First-principles data

Crystal, Symmetry, Method, Reflectivity at 450 nm [%], Reflectivity at 550 nm [%], Reflectivity at 633 nm [%], Reflectivity at 650 nm [%]
tetragonal V₂Ni₆Cu intermetallic, "P4₂/mnm, #136", r2SCAN meta-GGA, 69, 68, 63, 63
rhombohedral NiPt₂Ag intermetallic, "R3̄m, #166", r2SCAN meta-GGA, 57, 62, 66, 67
hexagonal CaLaPd₄In₂ intermetallic, "P6̄m2, #187", r2SCAN meta-GGA, 43, 42, 63, 65
PdSnSb, F-43m, r2SCAN meta-GGA, 60, 67, 66, 64
hexagonal scandium manganese boride ScMnB₄, "P6/mmm, #191", r2SCAN meta-GGA, 44, 48, 49, 49
rhombohedral Hf₂CP, "R3̄m, #166", r2SCAN meta-GGA, 37, 40, 38, 38
Pt3AuBe2, P4/mmm, r2SCAN meta-GGA, 52, 60, 64, 65
cubic Sc₂NiRh intermetallic, "Fm3̄m, #225", r2SCAN meta-GGA, 31, 33, 49, 51
tetragonal BaPd₂Zn₉ intermetallic, "I4₁/amd, #141", r2SCAN meta-GGA, 59, 66, 69, 70
cubic Y₂PdAl intermetallic, "Fm3̄m, #225", r2SCAN meta-GGA, 33, 39, 45, 46
monoclinic Mg₂Ni₂In₃ intermetallic, "C2/m, #12", r2SCAN meta-GGA, 59, 57, 60, 61
orthorhombic Sc₃Zn₉Ga₂ intermetallic, "Immm, #71", r2SCAN meta-GGA, 49, 54, 56, 57
Y2MnAg, P4/mmm, r2SCAN meta-GGA, 35, 41, 55, 58
orthorhombic hafnium rhodium nitride Hf₃RhN, "Cmcm, #63", r2SCAN meta-GGA, 44, 52, 53, 54
tetragonal Hf₂MoRu intermetallic, "P4/mmm, #123", r2SCAN meta-GGA, 48, 53, 51, 51
tetragonal Sc₂Cu₃Au intermetallic, "P4mm, #99", r2SCAN meta-GGA, 48, 48, 43, 43
BaIn2Sn4, Cmmm, r2SCAN meta-GGA, 69, 68, 67, 68
rhombohedral Ta₂PtAl₃ intermetallic, "R3̄m, #166", r2SCAN meta-GGA, 53, 53, 54, 55
hexagonal V₂Ru₃Ir₃ intermetallic, "P6̄m2, #187", r2SCAN meta-GGA, 71, 66, 64, 64
TlCuSn2S4, Cmcm, r2SCAN meta-GGA, 33, 26, 25, 24
rhombohedral Co₃Ni₂ intermetallic, "R3̄m, #166", r2SCAN meta-GGA, 63, 63, 67, 68
Mg2AgZn6, C2/m, r2SCAN meta-GGA, 78, 71, 70, 71
tetragonal Ba₂AgGa₃Al₄ intermetallic, "P4̄m2, #115", r2SCAN meta-GGA, 58, 58, 57, 57
Sr2FeAlO6, P4/mmm, r2SCAN+U, 31, 23, 17, 17
tetragonal Pt₂FeAl intermetallic, "P4/mmm, #123", r2SCAN meta-GGA, 59, 64, 64, 65
tetragonal Sr₂Ag₃Zn₄Al intermetallic, "P4̄m2, #115", r2SCAN meta-GGA, 67, 77, 77, 76
hexagonal Zr₃Co₂AuAl₃ intermetallic, "P6̄2m, #189", r2SCAN meta-GGA, 56, 58, 58, 58
tetragonal CaAu₃Sn intermetallic, "P4/nmm, #129", r2SCAN meta-GGA, 47, 67, 69, 69
cubic CaYPd₄ intermetallic, "F4̄3m, #216", r2SCAN meta-GGA, 52, 53, 57, 58
tetragonal calcium palladium tin phosphide CaPd₄SnP₂, "P4/mmm, #123", r2SCAN meta-GGA, 32, 48, 56, 57
tetragonal hafnium ruthenium zinc boride Hf₂Ru₅ZnB₂, "P4/mbm, #127", r2SCAN meta-GGA, 48, 45, 45, 45
monoclinic Y₂Au₄Zn intermetallic, "C2/m, #12", r2SCAN meta-GGA, 46, 54, 54, 53